Computed values

Q: What does optB86b-vdW give for SnBrF (space group P21/m, no. 11)?
A: The density is 4.68 g/cm^3.

Q: What does DFT (r2SCAN) give for CsZn4As3 (space group P-43m, no. 215)?
A: The density is 4.88 g/cm^3, the E_hull (compound itself excluded from the hull) is 165 meV/atom and the total DOS at the Fermi energy is 0.16 per eV per atom.